Computed values

crystal	functional	remark	result
rhombohedral RbNdO$_{2}$(10-14)/tetragonal CuGaS$_{2}$(110) heterojunction	r²SCAN+rVV10 with HSE06 band edges	4f levels left out	valence band offset of RbNdO$_{2}$ with respect to CuGaS$_{2}$ -0.636 eV; conduction band offset of RbNdO$_{2}$ with respect to CuGaS$_{2}$ 1.97 eV
P-3m1 CaMg2Bi2(10-11) on P-3m1 SrMg2Bi2(10-11)	r²SCAN+rVV10 with HSE06 band edges	-	valence band offset of CaMg$_{2}$Bi$_{2}$ with respect to SrMg$_{2}$Bi$_{2}$ 0.165 eV; conduction band offset of CaMg$_{2}$Bi$_{2}$ with respect to SrMg$_{2}$Bi$_{2}$ 0.170 eV
orthorhombic RuP$_{2}$(101)/cubic RuS$_{2}$(100) heterojunction	r²SCAN+rVV10 with HSE06 band edges	-	valence band offset of RuP$_{2}$ with respect to RuS$_{2}$ 0.701 eV; conduction band offset of RuP$_{2}$ with respect to RuS$_{2}$ -0.00180 eV
hexagonal GaN(10-10)/orthorhombic ZnSiN$_{2}$(100) heterojunction	r²SCAN+rVV10 with HSE06 band edges	-	valence band offset of GaN with respect to ZnSiN$_{2}$ 0.526 eV; conduction band offset of GaN with respect to ZnSiN$_{2}$ -1.15 eV